Within HSE06 ΔSCF on r2SCAN+rVV10 geometries, a surface Hf atom (bonded to H and 6 O; 1.1 Å below the adsorbate-free surface's top heavy atom) beside reacted trisilylamine (split into H8NSi3 (on Hf and O) and H (on Hf)) on clean monoclinic HfO2(001) slab (coverage = 0.95/nm2) (remark: its lab check passed, but had no case like this; the surface is metastable, as it has a lower form; other products may be lower; less sure for a transition metal in a compound) is found to have a Hf 4f7/2 core-level shift with respect to the substrate line of -0.01 eV.